{"compound": "Ga₃Al₃P₄N₂", "space_group": "No. 156", "system": "(112̄0) in-plane biaxial strain of -1.2%", "method": "PBE0", "volume per atom [A^3/atom]": 16.6}
{"compound": "V₂CSb", "space_group": "No. 194", "method": "PET-MAD-S 1.6 (machine-learned potential)", "volume per atom [A^3/atom]": 13.4}
{"compound": "SiHBr3", "space_group": "P63", "system": "at 4 GPa", "method": "PET-OMAD-S+D3(BJ) (machine-learned potential)", "volume per atom [A^3/atom]": 21.5}
{"compound": "La4PTe3", "space_group": "Cmmm", "method": "DFT (PBEsol)", "formation energy per atom [eV atom⁻¹]": -1.63}
{"compound": "PtIr2Si2", "space_group": "P-3m1", "method": "DFT (PBEsol)", "remark": "without LO-TO splitting", "highest-frequency Γ mode without LO–TO splitting [cm-1]": 375}
{"compound": "Pb₄S₃Te", "space_group": "No. 12", "method": "LDA (VWN)", "calculated band-gap energy [eV]": 0.43}
{"compound": "YAlTa2O8", "space_group": "P2", "method": "HSE06 hybrid DFT", "absorption edge at α = 10 μm⁻¹ [eV]": 5.890, "R(589 nm) [%]": 13.05, "n at 589 nm": 2.131, "extinction coefficient at 589 nm": 0.000, "n at 193 nm": 3.084, "extinction coefficient at 193 nm": 0.690}
{"compound": "HfTi₂Ta₂N₅", "space_group": "No. 166", "system": "using the HfTi₂Mo₂N₅ cell parameters", "method": "DFT-LDA", "calculated band-gap energy [eV]": 0.00}
{"compound": "Dy2CuGa", "space_group": "P4/mmm", "system": "-1.5% uniaxial strain along [001]", "method": "PBEsol+SOC", "remark": "not the ground state", "magnetic moment per atom [μB/atom]": 2.30}
{"compound": "In₄GaN₅", "space_group": "No. 87", "system": "under uniaxial strain of -1.6% in the [100] direction", "method": "DFT (PBEsol)", "volume per atom [A^3/atom]": 11.9}
{"compound": "Sc5Ge3", "space_group": "P63/mcm", "system": "+0.8% uniaxial strain along [1-100]", "method": "r2SCAN meta-GGA", "unit-cell parameter a [Å]": 7.980, "lattice parameter c [Å]": 5.894, "volumetric mass density [g/cm3]": 4.545, "average distance from each atom to its closest neighbor [Å]": 2.758, "smallest first-neighbour distance of germanium [Å]": 2.723, "distance from germanium to the furthest atom in its first coordination sphere [Å]": 3.411, "measured": "unstrained Sc5Ge3 (Mn5Si3 type, P63/mcm): a = 7.939, c = 5.883 Å (x-ray diffraction)"}
{"compound": "MgZr₃C", "space_group": "No. 221", "method": "DFT-LDA", "density of states within about 0.2 eV of the Fermi energy [states/eV per atom]": 0.572}
{"compound": "Rb₂K₂CdP₂", "space_group": "No. 166", "method": "PET-OMat-S (machine-learned potential)", "single-crystal elastic constant C44 [GPa]": 6.14, "isotropic Poisson ratio (VRH)": 0.276, "longitudinal sound speed in the polycrystalline material [km s⁻¹]": 3.058, "isotropic aggregate VS [km s⁻¹]": 1.701, "Debye temperature ΘD from the average sound velocity [K]": 166.1}
{"compound": "PbHgSe2", "space_group": "I-42d", "method": "GW (G0W0@HSE06)", "calculated lowest direct bandgap [eV]": 2.151}
{"compound": "ScNiAl₂", "space_group": "No. 63", "system": "under uniaxial strain of +1.2% in the [100] direction", "method": "r2SCAN meta-GGA", "calculated band-gap energy [eV]": 0.00}
{"compound": "Li₂ZrBr₆", "space_group": "No. 162", "method": "rev-vdW-DF2", "remark": "doubtful", "me* [mₑ]": 3.03}